First-principles data

- PbSn4SeTe4 (I4/mmm), (100) surface, 6.6 Å film: PBEsol surface energy σ 0.49 J/m2
- MgAuCu2 (I4/mmm), (100) surface, 3.9 Å film: HSEsol+SOC (remark: doubtful: it includes the strain energy of another functional's geometry) surface energy σ 1.33 J/m2